Computed values

TiCrSe$_{2}$ [P$\bar{3}$m1, no. 164] by PBE -> volume per atom 18.1 A^3/atom
NiAl$_{2}$ [P$\bar{3}$m1, no. 164], -0.8% uniaxial strain parallel to [0001] by EAM (force field) -> volume per atom 13.4 A^3/atom
Sc3InAlN5 [I4mm] by PBEsol -> volume per atom 11.0 A^3/atom
ZrSi2O6 [C222], +1.2% biaxial strain in the (001) plane by PBEsol -> volume per atom 17.3 A^3/atom